Computed values

compound  case  functional  remark  result
dissociation of adsorbed Ta(CH<sub>3</sub>NCH<sub>2</sub>) into adsorbed Ta and adsorbed CH<sub>3</sub>NCH<sub>2</sub> on the Si-terminated TaSi<sub>2</sub>(10-12) surface  -  optB88-vdW//rev-vdW-DF2  the same calculation in rev-vdW-DF2 missed its lab check  activation barrier from the adsorbed reactant 1.77 eV
CH<sub>2</sub>C(C)CCHCHC(a) → CCHCHC(a) + CH<sub>2</sub>CC(a) on the ruthenium (0001) surface  -  optB88-vdW//rev-vdW-DF2  the same calculation in rev-vdW-DF2 missed its lab check  activation barrier from the adsorbed reactant 0.71 eV
AlH<sub>3</sub>Cl(a) → AlH<sub>3</sub>(a) + Cl(a) on the Al-terminated (001) face of θ-CuAl<sub>2</sub>  -  optB88-vdW//rev-vdW-DF2  the same calculation in rev-vdW-DF2 missed its lab check  activation barrier from the adsorbed reactant 0.32 eV
surface dissociation step SiClF<sub>2</sub>* + * → SiF<sub>2</sub>* + Cl* on Co/Si-terminated CoSi(100)  -  RPBE//rev-vdW-DF2  the top lies below the separated reactants or products  activation barrier from the adsorbed reactant 0.12 eV
the reaction cyclo[C(CH2CH3)(SiH2)CHCHCHCH]* → (EtCp)* + SiH2* on Ni/Si-terminated NiSi(010) (axes b < a < c)  -  RPBE//rev-vdW-DF2  -  activation barrier from the adsorbed reactant 0.69 eV
the reaction CH3CH2C* → CH3CHC* + H* on Rh(211)  -  RPBE//rev-vdW-DF2  -  activation barrier from the adsorbed reactant 0.72 eV
the reaction Al(CH3)F2* → Al(CH3)F* + F* on Al-terminated Al3Ta(110)  -  optB88-vdW//rev-vdW-DF2  the same calculation in rev-vdW-DF2 missed its lab check; the top lies below the separated reactants or products  activation barrier from the adsorbed reactant 0.67 eV; energy of the transition state relative to the gas-phase reactant -1.44 eV
reaction Me-amd* → CH3NC(CH3)NCH2* + H* on Al-terminated RuAl(100)  Me-amd: N,N'-dimethylacetamidinate  rev-vdW-DF2  this method missed its lab check  activation barrier from the adsorbed reactant 1.59 eV